{"formula": "monoclinic LaTaO4", "sg": "P2/c, no. 13", "xc": "DFT (r2SCAN)", "remark": "doubtful: it includes the strain energy of another functional's geometry", "ΔE_f [eV per atom]": -3.56}
{"formula": "triclinic MgMnMo2O8", "sg": "P-1, no. 2", "case": "periodic 2/2 multilayer", "xc": "SCAN", "remark": "not the ground state", "net magnetization [μB/atom]": 0.42}
{"formula": "YZnAsO", "sg": "P4/nmm", "xc": "DFT (r2SCAN)", "mean atomic volume [Å^3/atom]": 17.2}
{"formula": "orthorhombic LaYOs4", "sg": "Pmma, no. 51", "case": "periodic 2/2 multilayer", "xc": "DFT-PBEsol", "mean atomic volume [Å^3/atom]": 18.2}
{"formula": "CsKAgF5", "sg": "Pmmm", "case": "3 + 3 superlattice", "xc": "PET-MAD-S 1.6 (machine-learned potential)", "mean atomic volume [Å^3/atom]": 20.1}
{"formula": "trigonal TaNbS4", "sg": "P-3m1, no. 164", "case": "periodic 1/1 multilayer", "xc": "DFT (LDA)", "ΔE_f [eV per atom]": -1.32}
{"formula": "monoclinic Cd3Zn3S2Te4", "sg": "Pm, no. 6", "xc": "DFT (r2SCAN)", "average electron effective mass [m_0]": 0.13}
{"formula": "hexagonal Ag2AlGaO4", "sg": "P-6m2, no. 187", "case": "periodic 2/2 multilayer", "xc": "DFT (r2SCAN)", "ΔE_f [eV per atom]": -1.83}